formula, space group, functional, result
CaY2AgAu2Al3, Amm2, r²SCAN, density of states at the Fermi energy 0.53 per eV per atom
TiNbN2, P4/mmm, r²SCAN, resistivity–mean free path product along the worst axis 5.15 ×10⁻¹⁶ Ω m²
W2Rh4Pt3, C2/m, r²SCAN, unscreened free-electron (Drude) plasma energy 4.31 eV; lowest unscreened intraband plasma energy over electric-field directions 3.17 eV; −ε′/ε″ (633 nm) 0.26; αs (opaque sample) 29 %; light transmittance τv of a 10 nm layer 11 %; width of the energy range where the principal components of Re ε differ in sign 0.00 eV
Li4CoPtO6, C2, r²SCAN+U, "m*h,∥c 2.8 m_0; mh* along b 2.9 m_0; mh* normal to the bc plane 3.2 m_0"
La4AsPTe2, P2/m, r²SCAN+rVV10, real part of the dielectric constant at a wavelength of 633 nm 6.8; imaginary part of the dielectric function at 633 nm 1.6
Cu2AuSnSe4, I-42m, r²SCAN, imaginary part of the interband dielectric function at 0.5 eV 11; imaginary part of the interband dielectric function at 0.75 eV 15; imaginary part of the interband dielectric function at 1 eV 5.8; imaginary part of the interband dielectric function at 1.25 eV 4.7; imaginary part of the interband dielectric function at 1.5 eV 7.9; imaginary part of the interband dielectric function at 2 eV 4.7
Ti2NbIr5, Pbam, r²SCAN, reflectance at a wavelength of 450 nm 60 %; reflectance at a wavelength of 550 nm 57 %; reflectance at a wavelength of 633 nm 57 %; reflectance at a wavelength of 650 nm 58 %
Sc2BiSe, R-3m, r²SCAN, colour parameter L* 69; a* (CIELAB colour) -1; CIELAB yellow-blue coordinate b* -3; C*ab 3
MgPd6P, R-3, r²SCAN, distance between the nearest palladium and phosphorus atoms 2.24 Å; distance between the nearest magnesium and palladium atoms 2.83 Å
ZnSnF4, C2/c, r²SCAN, atomic volume 14.1 Å^3/atom
Cr2O2BrF, Pmm2, r²SCAN+U+rVV10 shifted to the HSE06 gap, real part of the refractive index for E ∥ a at 589 nm 2.22; index of refraction along b at a wavelength of 589 nm 2.12; index of refraction along c at a wavelength of 589 nm 2.10
Np2Se5, P4_2/nmc, r²SCAN, plasma energy 3.94 eV; square root of the mean-square Fermi velocity 4.65 ×10⁵ m/s; product of resistivity and mean free path 25.1 ×10⁻¹⁶ Ω m²; plasma frequency along the direction where it is lowest 0.72 eV; maximum plasma frequency 4.80 eV; figure of merit ρλ along the optimal transport axis 18.0 ×10⁻¹⁶ Ω m²